crystal & space group & theory & remark & enthalpy of mixing ΔH_mix from the P2/m end members AlSc2InN4 and AlSc2GaN4 [meV atom⁻¹] \\
\hline
Al3Sc6In2GaN12 & P-1 & hybrid DFT (HSE06) & doubtful: it includes the strain energy of another functional's geometry & 6.524 \\